Calculated properties

We ran hybrid DFT (HSE06) on monoclinic SiCH2Br2 (C2/m, No. 12) and found that its calculated minimum direct energy gap is 4.84 eV. We ran hybrid DFT (HSE06) on orthorhombic ordered Rb0.5K0.5Te (Pmc21, No. 26) and found that its calculated minimum direct energy gap is 1.68 eV.